ordered Hf$_{0.5}$Zr$_{0.5}$O$_{2}$ in Pc, #7, strontium substitutional on hafnium complexed with a carbon substitutional on oxygen, polar orthorhombic phase, Hf and Zr in alternate (001) planes, charge -2, on the O site with 2 Hf at 2.12 to 2.24 Å and 2 Zr at 2.15 to 2.26 Å, atom: C with 1 O at 1.56 Å, 2 Zr at 2.10 to 2.32 Å, 1 Hf at 2.11 Å and 1 Sr at 2.54 Å, part of the defect | HSE06 ΔSCF on r2SCAN geometries (remark: such values missed their lab check) | C 1s BE shift referenced to the carbon-on-oxygen defect with charge -2: 2.31 eV
rhombohedral lanthanum aluminium oxide in R$\bar{3}$c, #167, silicon substitutional on oxygen | G₀W₀@r2SCAN + r2SCAN relaxation energies (remark: not converged with the cell's size; r2SCAN misplaces the host's 4f levels; a charge may not be stable; the host's gap may be too narrow; not checked against measurements) | (-2/-1) level relative to the valence band maximum: 4.40 eV